Simulation summary

Calculations on a free-standing (110) film of 4 cation layers cut from α-PbO2-type (Pbcn) GeO2 (indexed on a 4.3 × 5.3 × 4.8 Å cell, with 2 H2O taken up on each face per 33 Å² cell) with PBEsol on r2SCAN+rVV10 geometries (remark: not checked against measurements; sensitive to the arrangement of H) yield an absolute value of the vacuum-level discontinuity across the film of 0.00 eV.
Calculations on a freestanding Hf0.5Zr0.5O2 membrane with (001) faces and 6 cation layers, derived from the monoclinic P21/c polymorph (alternately stacked Hf and Zr planes, 1 × (3 O removed, 2 N put in their place) per side per 27 Å² cell) with HSE06 on r2SCAN+rVV10 geometries (remark: not checked against measurements) yield an absolute value of the vacuum-level discontinuity across the film of 0.05 eV.
Calculations on a nonpolar o-phase (Pbcn) HfO2 (011) film with 8 layers of metal ions and vacuum on both sides (reference cell for hkl: 4.9 × 5.7 × 5.2 Å, adsorbate loading per face: 3 H2O per 38 Å²) with r2SCAN on r2SCAN+rVV10 geometries (remark: not checked against measurements; sensitive to the arrangement of H) yield an absolute value of the vacuum-level discontinuity across the film of 0.01 eV.